* Ti2Cu3Ni (Cmmm), on the lattice of Ti2Cu3Al: BEEF-vdW net magnetic moment μ 0.3 Bohr magnetons per atom